## Mg2EuAs2 in P-3m1, No. 164, -1.5% biaxial strain in the (0001) plane
DFT-PBEsol results
strain normal to the (0001) plane: 1.000 %

## Ge2Sn3Si2C in Amm2
DFT-r2SCAN results
mean distance from Sn to its 2 nearest neighbours: 2.542 Å

## NiCrF6 in R-3
vdW-DF-C09 results
remark: not the ground state; doubtful: it includes the strain energy of another functional's geometry
formation energy: -2.2 eV per atom

## SrAu2ZnAl2 in C2/m, No. 12
DFT-PBEsol results
volume: 20 Å³ per atom

## Lu2BiAsO8 in C2, No. 5
DFT-PBEsol results
mean electron effective mass: 0.44 electron masses

## Ta3MoV2C6 in P4mm, No. 99
DFT-PBEsol results
volume: 10 Å³ per atom

## Ti2InN in R3m, No. 160
MACE-MPA-0 (machine-learned potential) results
lowest optical phonon at the zone centre (negative if imaginary): 86.64 cm⁻¹

## Ta5V in P4/mmm, No. 123, +1.5% uniaxial strain along [110]
DFT-HSE06 results
volume: 17 Å³ per atom